Calculated properties

| Compound | Symmetry | System | Theory | Remark | Result |
|---|---|---|---|---|---|
| Sr4PtTi3O12 | P4/m | electrons | HSE06+SOC | - | Seebeck coefficient (1e+18 cm⁻³ doping, 300 K) -483 uV/K; Seebeck coefficient (1e+19 cm⁻³ doping, 300 K) -286 uV/K; Seebeck coefficient (1e+20 cm⁻³ doping, 300 K) -98 uV/K; Seebeck coefficient (1e+21 cm⁻³ doping, 300 K) -35 uV/K |
| Ba2La2NiTe2O12 | R-3 | - | r2SCAN+U | - | u<sub>rms</sub> of Ba along c at 298 K 0.095 Å; u<sub>rms</sub>,⊥c(Ba, 298 K) 0.084 Å; u<sub>rms</sub> of La along c at 298 K 0.071 Å; u<sub>rms</sub>,⊥c(La, 298 K) 0.072 Å; u<sub>rms</sub> of Ni along c at 298 K 0.073 Å; u<sub>rms</sub>,⊥c(Ni, 298 K) 0.067 Å |
| Ca<sub>2</sub>Pd<sub>3</sub>O<sub>8</sub> | R-3m | - | r2SCAN+SOC | The undoped crystal's own electrons and holes change the coefficient by 10 μV/K or more up to 10¹⁹ per cm³ at 900 K, and the second set's often at heavier doping and lower temperature too. Those values, of which some even have their sign reversed, hang on the gap, and on giving electrons and holes the same relaxation time. r2SCAN usually makes a gap too narrow. HSE06 gives these bands a gap of 2.78 eV; The holes are so heavy that they may hop rather than move in bands, which the calculation assumes | S<sub>undoped</sub>(600 K) -707 uV/K; S<sub>undoped</sub>(900 K) -496 uV/K |
| Mg3CrN4 | Pmn21 | at 300 K | r²SCAN | - | lattice thermal conductivity κ<sub>L</sub> 27 W/(m K); isotopically pure lattice thermal conductivity 28 W/(m K); lattice thermal conductivity at a grain size of 100 nm 14 W/(m K); lattice thermal diffusivity α<sub>L</sub> 11 mm²/s; isochoric volumetric heat capacity 2.39 MJ/(m³ K); anharmonic linewidth/frequency (heat-capacity-weighted, %) 0.79 |